Computed values

compound & symmetry & case & theory & remark & result \\
\hline
(11-20)-oriented ordered Mg0.5Zn0.5S surface & R3m, No. 160 & 5.8 Å thick film & PBEsol & - & mean distance to the nearest neighbour 2.302 Å; distance between the film's outermost nuclei 4.205 Å; shortest distance between two atoms 2.238 Å \\
(11-20)-oriented InAlPBi surface & R3m, No. 160 & 4.3 Å thick film & PBEsol & - & mean distance to the nearest neighbour 2.463 Å; distance between the film's outermost nuclei 3.137 Å; shortest distance between two atoms 2.327 Å \\
(010)-oriented GaBO2S surface & Ima2, No. 46 & 9.0 Å thick film & PBEsol & - & mean distance to the nearest neighbour 1.651 Å; distance between the film's outermost nuclei 7.706 Å; shortest distance between two atoms 1.360 Å \\
alpha-tellurium(I) iodide & - & two-dimensional (2D) nanosheet, 2-layer & PBE+D3(BJ) & - & mean distance to the nearest neighbour 2.891 Å; height between the outermost atoms 12.18 Å; mean spacing of the layers 7.507 Å \\
BiCaS2F & P4/nmm, No. 129 & two-dimensional (2D) nanosheet, 2-layer & PBE+D3(BJ) & - & mean distance to the nearest neighbour 2.508 Å; height between the outermost atoms 24.57 Å; mean spacing of the layers 13.75 Å \\
Cu2Sb-type MnAlGe & P4/nmm & (001) surface, 17.5 Å film & PBEsol & - & mean distance to the nearest neighbour 2.539 Å; distance between the film's outermost nuclei 15.33 Å; shortest distance between two atoms 2.507 Å \\
Ga3Ca2SrGe3H3 & R3, No. 146 & - & PBEsol & doubtful & mean distance to the nearest neighbour 2.089 Å \\
beta-TaNO & P21/c & (001) surface, 5.1 Å film & PBE & - & mean distance to the nearest neighbour 1.929 Å; distance between the film's outermost nuclei 4.543 Å; shortest distance between two atoms 1.909 Å \\